{"compound": "HfO2", "space_group": "P42/nmc", "system": "Y on Hf's site", "method": "DD-RSH-CAM", "displacement of the Y atom from the lattice site (charge +1) [Å]": 0.11}